Calculations on substitutional Si on the Se site in freestanding InSe monolayer with HSE (remark: such values missed their lab check) yield a trap level Et − Ev (-2/-1) of 2.67 eV, a trap depth Ec − Et (-2/-1) of -0.40 eV and a CTL (-1/-2) w.r.t. vacuum of -3.77 eV.
Calculations on an In atom (with a share of the trapped electrons; neighbours O at 2.17, 2.19, 2.26, 2.37 and 2.55 Å; nearest metal Ga at 2.79 Å; 3.07 Å from the defect) at interstitial H (charge -1; as a hydroxyl; nearest metals Ga at 2.6 Å, Zn at 2.6 Å, Zn at 2.8 Å, In at 2.9 Å and In at 3.1 Å) in amorphous InGaZnO4 with r²SCAN (remark: a learned potential made the glass; metals trap two of the electrons, and in HSE06 such forms are almost never as stable as charge +1) yield a gain ΔNs in sphere-integrated s-state occupation, referenced to the same atom in the defect-free system of 0.08.
With r2SCAN-D4/SMD//B3LYP-D4 with no outer waters, we obtain for the aqueous conversion of [Sr(H2PO4)(H2O)7]⁺ (square antiprismatic, singlet, ligand bound by 1 phosphoryl O, protonated at phosphoryl O ×2) to [Sr(H2PO4)(H2O)6]⁺ (capped trigonal prismatic, singlet, ligand bound by 1 phosphoryl O, protonated at phosphoryl O ×2) (balanced by liquid water; ligand, in any protonation state: phosphate) (remark: not checked against measurements) a change in standard Gibbs free energy at 25 °C of 5.2 kJ/mol.
With transition-state theory on HSE06-D3(BJ)//r2SCAN+rVV10, we obtain for dimethylbis(methylcyclopentadienyl)hafnium adsorbed on a full inhibitor layer of bis(dimethylamino)dimethylsilane (bound by SiMe2(NMe2)2 + H* → SiC4H12N* + C2H7N; 2.1 per nm²), less one molecule per cell, on a-SiO2 slab with 4.1 surface OH per nm² (1.45 nm² supercell) (remark: not checked against measurements; one patch of a glass that a learned potential made; the reference layer relaxed to a lower form; the slab has a lower form; with estimated vibrations) a molecular desorption activation energy from the local Arrhenius slope at 250 °C of 0.91 eV, a 150 °C rate constant for desorption as the intact molecule, as log10(k/s⁻¹) of 7.5, a 250 °C rate constant for desorption as the intact molecule, as log10(k/s⁻¹) of 9.6 and a 350 °C rate constant for desorption as the intact molecule, as log10(k/s⁻¹) of 11.0.